Computed values

[GW (G₀W₀@PBEsol)] ScAl3N4 [Pmm2, No. 25]: computed E_g (direct) = 4.274 eV